crystal & symmetry & case & functional & remark & result \\
\hline
dolomite-type MgSrC2O6 & - & - & evGW0@PBEsol & - & calculated widest band gap in the vicinity of the Fermi level 8.583 eV; calculated HOMO-LUMO energy gap ΔEHL 8.583 eV \\
BaSr2AlO & Pmmm & - & DFT-r2SCAN & - & lattice constant a 5.165 angstrom; b 5.166 angstrom; length of lattice vector c 5.482 angstrom \\
ordered W0.5Mo0.5PSb & Cm, no. 8 & Te(Sb) (next to 1 Mo, 1 P and 2 W), Te doping level: 12.5% & rev-vdW-DF2 & - & D(E) averaged from about 0.4 eV below to about 0.4 eV above EF 0.316 states/eV per atom \\
Pt2Ta & Immm, no. 71 & (010) facet, 9.8 Å slab & vdW-DF-cx & doubtful: it includes the strain energy of another functional's geometry & surface energy σ 3.53 J/m² \\
Ga4Ir3RuY2 & P-4m2, no. 115 & Ir(Ga) (q = 0) (site 1 of 3), 30-atom cell, chemical potentials of the pure elements & r²SCAN+SOC & doubtful: it includes the strain energy of another functional's geometry & defect formation enthalpy ΔHf 1.57 eV \\
Ti4C3O & R-3m, no. 166 & (11-20) facet, 6.1 Å slab & MS0 & - & D(E) averaged from about 0.2 eV below to about 0.2 eV above EF 0.555 states/eV per atom \\
IrV5 & Cmmm, no. 65 & (100) facet, 6.4 Å slab & DFT-HSE06 & doubtful: it includes the strain energy of another functional's geometry & surface energy σ 3.08 J/m² \\
Mn5MoV4 & P4/mmm, no. 123 & (110) facet, 8.1 Å slab & r²SCAN+rVV10 & - & D(E) averaged from about 0.2 eV below to about 0.2 eV above EF 0.792 states/eV per atom \\
InAuLu & P31m, no. 157 & Cd(Au) (next to 3 In and 6 Lu), sublattice concentration 1/9 & DFT-PBEsol & - & D(E) averaged from about 0.4 eV below to about 0.4 eV above EF 0.304 states/eV per atom \\
InTi & - & film, in (001) orientation,, thickness ≈ 10 Å, indexed as {10-10} in the underlying hexagonal cell, Au substituted for the outermost In & DFT-HSE06 & doubtful: the run may have ended in a false, metastable or unconverged electronic or spin state & D(E) averaged from about 0.2 eV below to about 0.2 eV above EF 0.336 states/eV per atom; spin polarization around the Fermi energy -17.06 %; largest local magnetic moment (spin contribution) 1.721 μ_B \\
Mo2CaO4 & Imma, no. 74 & Cr(Mo), sublattice concentration 1/8 & GAM & - & total magnetic moment per cell 0.000 μ_B; largest local magnetic moment (spin contribution) 2.932 μ_B \\
Nb8TaTi2 & C2/m, no. 12 & (001) facet, 12.3 Å slab & HISS & doubtful: it includes the strain energy of another functional's geometry & surface energy σ 2.48 J/m² \\
CdAg2GeTe3S & P1, no. 1 & - & PET-OMat-S (machine-learned potential) & - & compression modulus 39 GPa \\
Pt2Pd2Sn & - & (100) film, about 9 Å thick ({100} on the underlying tetragonal axes), with Cu for the outermost Pd & DFT-PBEsol & - & mean nearest-neighbour distance 2.638 angstrom; height difference Δz between the highest and lowest atoms 8.026 angstrom; nearest-neighbor distance between a substituted site and the rest of the film 2.495 angstrom \\
RhCo4SrP2 & Immm, no. 71 & - & PBEsol+DMFT & - & largest lasting magnetic moment of any d shell in the paramagnetic regime 0.311 μ_B; largest instantaneous d-shell moment m_inst 1.411 μ_B; quasiparticle mass enhancement 1.600 \\
Cu8Au2Ge & - & film, in (100) orientation,, approximately 13 Å thick, indexed in the ordered unit cell, with Ag on the outermost Au sites & DFT-PBEsol & - & D(E) averaged from about 0.2 eV below to about 0.2 eV above EF 0.350 states/eV per atom \\